Calculations on LiSc3S4 (No. 65) with r2SCAN yield a resistivity at 300 K of a square wire 8 nm wide in r2SCAN, with any correction for spin-orbit coupling of 41.1 μΩ cm, a Drude lifetime of the electrons at 300 K in r2SCAN, with any correction for spin-orbit coupling of 8.4 fs, a phonon-limited resistivity at 77 K by Ziman's formula in r2SCAN, with any correction for spin-orbit coupling of 3.83 μΩ cm, a plasma energy in r2SCAN, with any correction for spin-orbit coupling of 4.36 eV, a rise of the phonon-limited resistivity with temperature at 300 K in r2SCAN, with any correction for spin-orbit coupling of 0.377 % per K and a ratio of the highest to the lowest resistivity by direction of 1.25.
With anisotropic Eliashberg theory in r²SCAN, we obtain for Sc4As3S (No. 65) a superconducting temperature by anisotropic Eliashberg theory in r2SCAN, with any correction for spin-orbit coupling of 0.0 K.
With r2SCAN, we obtain for Ta5W (C2/m) a shear modulus of 71 GPa and a Young's modulus of 193 GPa.
Calculations on CuFeCr4Se8 (No. 216) with r2SCAN yield a shear modulus of 35 GPa and a Young's modulus of 92 GPa.
Calculations on CrMoF6 (No. 148) with r²SCAN+U yield a largest atomic moment of 2.38 μB, a magnetisation of 0.00 T and a lead of parallel spins over the best other order of -8 meV per magnetic atom.
Calculations on the (310) TmMn6Al6 surface (No. 44) with r2SCAN yield a surface energy of 1.73 J/m².
Calculations on Zr2NbGe2 (No. 127) with r2SCAN yield a shear modulus of 97 GPa and a Young's modulus of 239 GPa.
With r2SCAN, we obtain for MnRhAs (No. 189) a net magnetic moment of 0.00 μB per atom.
Calculations on the (201) surface of Al2Te3 (Cc) with r2SCAN yield a surface energy of 0.32 J/m².
With r²SCAN+rVV10, we obtain for Al2CTe (No. 122) a formation energy of -0.26 eV per atom.
With r²SCAN+rVV10, we obtain for Bi2TeS2 (No. 166) (temperature: 300) a lattice thermal conductivity in its best direction at 300 K by the Boltzmann equation in r2SCAN of 2.39 W/(m K), a mean lattice thermal conductivity with one isotope of each element at 300 K by the Boltzmann equation in r2SCAN of 1.85 W/(m K), a share of the heat-carrying phonons' scattering that is by four-phonon collisions at 300 K by the Boltzmann equation in r2SCAN of 12.4 %, a free path beyond which half of the heat is carried at 300 K by the Boltzmann equation in r2SCAN of 13.7 nm, a lattice thermal conductivity along a at 300 K by the Boltzmann equation in r2SCAN of 2.39 W/(m K) and a lattice thermal conductivity along b at 300 K by the Boltzmann equation in r2SCAN of 2.39 W/(m K).
Calculations on YO (No. 225) with isotropic Eliashberg theory in PBEsol yield a superconducting temperature by isotropic Eliashberg theory of 13.1 K.
With G0W0 from r²SCAN, we obtain for NdBrF2 (No. 166) (remark: 4f levels left out) a calculated least direct gap by G0W0, before the exciton of 8.12 eV.
Calculations on the (22-43) V8Sn surface (No. 148) with PBEsol yield a surface energy of 2.48 J/m².
Calculations on ZrFe3Si2 (No. 12) with r²SCAN, with independent particles yield a film's extinction coefficient k at 193 nm of 2.05 and a film's refractive index n at 193 nm of 1.91.
Calculations on PbZrO4 (No. 88) with strained cells' stresses (r²SCAN) yield a longitudinal modulus, as AMSET was given it of 227 GPa.